{"formula": "CrNi5", "sg": "P4/mmm", "xc": "PBEsol+DMFT", "largest lasting magnetic moment of any d shell in the paramagnetic regime [μ_B]": 0.406, "maximum instantaneous local moment of a d shell [μ_B]": 2.082, "quasiparticle mass enhancement": 1.921}